Compound & Space group & Method & Result \\
\hline
monoclinic intermetallic In$_3$Ga$_2$Sn$_4$ & C2/c & r²SCAN & electron occupation of the 4p subshell per gallium atom 2.0; occupied Ga 4p band centre relative to E$_F$ -3.65 eV; electron occupation of the 5s subshell per tin atom 1.4; occupied Sn 5s band centre relative to E$_F$ -6.90 eV; electron occupation of the 5p subshell per tin atom 2.4; occupied Sn 5p band centre relative to E$_F$ -3.02 eV \\
Rb6I5Cl & C2/m & r2SCAN+rVV10 & electron occupation of the 4p subshell per rubidium atom 6.0; DOS-weighted average of E − E$_{VBM}$ over occupied Rb 4p states -9.38 eV; electron occupation of the 5p subshell per iodine atom 5.7; DOS-weighted average of E − E$_{VBM}$ over occupied I 5p states -0.46 eV; electron occupation of the 3p subshell per chlorine atom 5.8; DOS-weighted average of E − E$_{VBM}$ over occupied Cl 3p states -1.33 eV \\
orthorhombic intermetallic AgGaSn & Imm2 & r²SCAN & electron occupation of the 4d subshell per silver atom 9.8; occupied Ag 4d band centre relative to E$_F$ -5.36 eV; electron occupation of the 4s subshell per gallium atom 1.3; occupied Ga 4s band centre relative to E$_F$ -6.30 eV; electron occupation of the 4p subshell per gallium atom 2.2; occupied Ga 4p band centre relative to E$_F$ -3.64 eV \\
La2TaVN5 & P21 & r²SCAN & electron occupation of the 5d subshell per lanthanum atom 1.4; occupied La 5d band centre relative to E$_F$ -4.16 eV; electron occupation of the 4f subshell per lanthanum atom 0.2; occupied La 4f band centre relative to E$_F$ -3.28 eV; electron occupation of the 5d subshell per tantalum atom 2.7; occupied Ta 5d band centre relative to E$_F$ -4.71 eV \\
monoclinic nickel manganese telluride NiMnTe$_2$ & P2$_1$/c & r2SCAN+rVV10 & electron occupation of the 3d subshell per nickel atom 8.9; occupied Ni 3d band centre relative to E$_F$ -2.00 eV; electron occupation of the 3d subshell per manganese atom 5.6; occupied Mn 3d band centre relative to E$_F$ -3.25 eV; electron occupation of the 5s subshell per tellurium atom 1.9; occupied Te 5s band centre relative to E$_F$ -11.69 eV \\
La5Pd2Bi & I4/mcm & r²SCAN & electron occupation of the 6s subshell per bismuth atom 1.6; occupied Bi 6s band centre relative to E$_F$ -11.06 eV; electron occupation of the 6p subshell per bismuth atom 3.6; occupied Bi 6p band centre relative to E$_F$ -2.67 eV \\
orthorhombic intermetallic Au$_2$Zn$_3$ & Cmcm & r²SCAN & electron occupation of the 5d subshell per gold atom 9.8; occupied Au 5d band centre relative to E$_F$ -5.22 eV; electron occupation of the 3d subshell per zinc atom 10; occupied Zn 3d band centre relative to E$_F$ -7.89 eV \\
tetragonal cesium thallium bromide Cs$_3$Tl$_2$Br$_7$ & I4/mmm & r2SCAN+rVV10 & electron occupation of the 5p subshell per cesium atom 6.0; occupied Cs 5p band centre relative to E$_F$ -8.21 eV; electron occupation of the 6s subshell per thallium atom 1.5; occupied Tl 6s band centre relative to E$_F$ -5.32 eV; electron occupation of the 6p subshell per thallium atom 1.3; electron occupation of the 4p subshell per bromine atom 5.5 \\
monoclinic C$_{12}$H$_9$CoO$_4$ & C2/c & r2SCAN+rVV10 & electron occupation of the 2p subshell per oxygen atom 4.7; DOS-weighted average of E − E$_{VBM}$ over occupied O 2p states -2.68 eV \\
rhombohedral barium lanthanum tantalum oxide Ba$_2$LaTaO$_6$ & R$\bar{3}$ & r²SCAN & electron occupation of the 5d subshell per tantalum atom 2.4; DOS-weighted average of E − E$_{VBM}$ over occupied Ta 5d states -2.94 eV; electron occupation of the 2p subshell per oxygen atom 5.0; DOS-weighted average of E − E$_{VBM}$ over occupied O 2p states -1.48 eV \\
cubic intermetallic MgZrPdAg & F$\bar{4}$3m & r²SCAN & electron occupation of the 4d subshell per zirconium atom 3.2; occupied Zr 4d band centre relative to E$_F$ -2.11 eV; electron occupation of the 4d subshell per palladium atom 9.3; occupied Pd 4d band centre relative to E$_F$ -3.36 eV; electron occupation of the 4d subshell per silver atom 9.7; occupied Ag 4d band centre relative to E$_F$ -5.55 eV \\
tetragonal gold gallium tin antimonide Au$_4$GaSnSb$_2$ & I4/mmm & r²SCAN & electron occupation of the 5d subshell per gold atom 9.6; occupied Au 5d band centre relative to E$_F$ -4.87 eV; electron occupation of the 4s subshell per gallium atom 1.7; occupied Ga 4s band centre relative to E$_F$ -5.62 eV; electron occupation of the 4p subshell per gallium atom 1.9; occupied Ga 4p band centre relative to E$_F$ -3.84 eV \\
SrZnOSe & Cmc21 & r²SCAN & electron occupation of the 3d subshell per zinc atom 9.9; DOS-weighted average of E − E$_{VBM}$ over occupied Zn 3d states -5.49 eV; electron occupation of the 2p subshell per oxygen atom 5.4; DOS-weighted average of E − E$_{VBM}$ over occupied O 2p states -2.24 eV; electron occupation of the 4p subshell per selenium atom 5.3; DOS-weighted average of E − E$_{VBM}$ over occupied Se 4p states -1.50 eV \\
orthorhombic intermetallic LaNiAu$_2$ & Cmcm & r²SCAN & electron occupation of the 5d subshell per gold atom 9.6; occupied Au 5d band centre relative to E$_F$ -4.74 eV \\
tetragonal Rb$_2$WI$_2$Br$_4$ & I4/mmm & r2SCAN+U+rVV10 & electron occupation of the 4p subshell per bromine atom 5.4; DOS-weighted average of E − E$_{VBM}$ over occupied Br 4p states -2.06 eV \\
C8H20N22O6 & P-1 & r2SCAN+rVV10 & electron occupation of the 2p subshell per nitrogen atom 3.2; DOS-weighted average of E − E$_{VBM}$ over occupied N 2p states -5.09 eV \\
triclinic C$_{11}$H$_{12}$ClF$_3$N$_2$O$_2$RuS & P$\bar{1}$ & r2SCAN+rVV10 & electron occupation of the 2p subshell per carbon atom 2.7; DOS-weighted average of E − E$_{VBM}$ over occupied C 2p states -5.77 eV; electron occupation of the 2p subshell per oxygen atom 4.8; DOS-weighted average of E − E$_{VBM}$ over occupied O 2p states -3.93 eV; electron occupation of the 3p subshell per sulfur atom 1.5; DOS-weighted average of E − E$_{VBM}$ over occupied S 3p states -7.36 eV \\
monoclinic calcium lead uranium oxide CaPb$_2$UO$_6$ & P2$_1$/c & r²SCAN & electron occupation of the 6s subshell per lead atom 1.8; DOS-weighted average of E − E$_{VBM}$ over occupied Pb 6s states -5.60 eV; electron occupation of the 6p subshell per lead atom 0.9; DOS-weighted average of E − E$_{VBM}$ over occupied Pb 6p states -2.92 eV; electron occupation of the 6d subshell per uranium atom 1.7; DOS-weighted average of E − E$_{VBM}$ over occupied U 6d states -3.69 eV \\
HgAsP & P-1 & r2SCAN+rVV10 & electron occupation of the 3p subshell per phosphorus atom 3.4; occupied P 3p band centre relative to E$_F$ -4.57 eV \\
monoclinic scandium magnesium oxide Sc$_3$MgO & Cm & r²SCAN & electron occupation of the 3d subshell per scandium atom 1.8; occupied Sc 3d band centre relative to E$_F$ -1.32 eV; electron occupation of the 2p subshell per oxygen atom 4.9; occupied O 2p band centre relative to E$_F$ -6.24 eV \\
RbNaB2Br8 & R-3 & r2SCAN+rVV10 & electron occupation of the 4p subshell per rubidium atom 6.0; DOS-weighted average of E − E$_{VBM}$ over occupied Rb 4p states -9.12 eV; electron occupation of the 2p subshell per boron atom 2.2; electron occupation of the 4p subshell per bromine atom 5.3; DOS-weighted average of E − E$_{VBM}$ over occupied Br 4p states -1.57 eV \\
tetragonal intermetallic NiZn$_4$ & I4/m & r²SCAN & electron occupation of the 3d subshell per nickel atom 9.1; occupied Ni 3d band centre relative to E$_F$ -1.89 eV; electron occupation of the 3d subshell per zinc atom 10; occupied Zn 3d band centre relative to E$_F$ -7.94 eV \\
La2ScTaO7 & Imma & r²SCAN & electron occupation of the 5d subshell per tantalum atom 2.3; DOS-weighted average of E − E$_{VBM}$ over occupied Ta 5d states -3.81 eV; electron occupation of the 2p subshell per oxygen atom 4.9; DOS-weighted average of E − E$_{VBM}$ over occupied O 2p states -2.13 eV \\
tetragonal radium lanthanum zinc oxide RaLa$_2$ZnO$_5$ & I4/mcm & r²SCAN & electron occupation of the 2p subshell per oxygen atom 5.0; DOS-weighted average of E − E$_{VBM}$ over occupied O 2p states -1.62 eV \\
tetragonal intermetallic Ag$_{15}$ZnIn$_4$ & P4/mmm & r²SCAN & electron occupation of the 5p subshell per indium atom 2.6; occupied In 5p band centre relative to E$_F$ -3.36 eV \\
tetragonal intermetallic CrPt$_{12}$Sn$_3$ & P4/mmm & r²SCAN & electron occupation of the 3d subshell per chromium atom 4.9; occupied Cr 3d band centre relative to E$_F$ -1.94 eV; electron occupation of the 5d subshell per platinum atom 9.0; occupied Pt 5d band centre relative to E$_F$ -3.48 eV; electron occupation of the 5s subshell per tin atom 1.4; occupied Sn 5s band centre relative to E$_F$ -8.28 eV \\
orthorhombic KBC$_4$O$_8$ & Cmcm & r²SCAN & electron occupation of the 3p subshell per potassium atom 6.0; DOS-weighted average of E − E$_{VBM}$ over occupied K 3p states -10.56 eV; electron occupation of the 2p subshell per boron atom 1.1; DOS-weighted average of E − E$_{VBM}$ over occupied B 2p states -7.33 eV; electron occupation of the 2p subshell per carbon atom 1.9; DOS-weighted average of E − E$_{VBM}$ over occupied C 2p states -6.47 eV \\
C12H13ClN2O4 & P-1 & r2SCAN+rVV10 & electron occupation of the 2p subshell per nitrogen atom 3.3; DOS-weighted average of E − E$_{VBM}$ over occupied N 2p states -5.64 eV; electron occupation of the 3p subshell per chlorine atom 5.6; DOS-weighted average of E − E$_{VBM}$ over occupied Cl 3p states -2.27 eV \\
monoclinic LiCo(SeO$_4$)$_2$ & C2/m & r2SCAN+U & electron occupation of the 3d subshell per cobalt atom 6.8; DOS-weighted average of E − E$_{VBM}$ over occupied Co 3d states -4.79 eV; electron occupation of the 4p subshell per selenium atom 1.4; DOS-weighted average of E − E$_{VBM}$ over occupied Se 4p states -5.57 eV; electron occupation of the 2p subshell per oxygen atom 4.9; DOS-weighted average of E − E$_{VBM}$ over occupied O 2p states -2.54 eV \\
monoclinic YAg$_2$AsSe$_4$ & P2/m & r²SCAN & electron occupation of the 4p subshell per selenium atom 4.7; DOS-weighted average of E − E$_{VBM}$ over occupied Se 4p states -2.91 eV \\
rhombohedral intermetallic Sc$_4$MgCu$_2$Ag & R$\bar{3}$m & r²SCAN & electron occupation of the 3d subshell per scandium atom 2.0; occupied Sc 3d band centre relative to E$_F$ -1.53 eV; electron occupation of the 3d subshell per copper atom 9.7; occupied Cu 3d band centre relative to E$_F$ -3.11 eV; electron occupation of the 4d subshell per silver atom 9.7; occupied Ag 4d band centre relative to E$_F$ -5.68 eV \\
La5Mg4Ga & P4/mmm & r²SCAN & electron occupation of the 4p subshell per gallium atom 2.0; occupied Ga 4p band centre relative to E$_F$ -1.48 eV \\